With LDA, we obtain for Mn3Si (P63/mmc) (remark: not the ground state; doubtful: it includes the strain energy of another functional's geometry) an E_form of -0.21 eV atom⁻¹. In experiments on Mn3Si (cubic, Fm-3m), the formation enthalpy is -110.5 kJ/mol, or -0.2863 eV/atom (298 K).